[HSE06+D3(BJ)] At4 La4 S1 Se3 [Cm, No. 8]: theoretical E_gap = 2.92 eV
[HSE] Ba2SrAl2As4 [C2/m], on the lattice of Ba2CaAl2As4: theoretical E_gap = 0.73 eV
[DFT-LDA] Nb1 Si4 Ti1 [Amm2, No. 38]: theoretical E_gap = 0.00 eV
[HSE] Al1 Co1 Ru1 [Cmcm, No. 63], (001) in-plane biaxial strain of +1.6%, no out-of-plane cell relaxation: theoretical E_gap = 0.00 eV
[HISS] Ni3 Pt1 [R-3m, No. 166], +4.5% [1-100]/[0001] shear strain (remark: doubtful: the cell isn't fully relaxed): theoretical E_gap = 0.00 eV
[HSE] Si6 Ti1 V1 W1 [P2, No. 3]: theoretical E_gap = 0.00 eV
[r2SCAN+D4] Au2 C2 N2 O1 S1 [Pm, No. 6], +2% biaxial strain parallel to (001): theoretical E_gap = 2.18 eV
[GGA-PBEsol] Ag2 Cu1 Mg1 [I4/mmm, No. 139], +2.4% biaxial strain parallel to (110): theoretical E_gap = 0.00 eV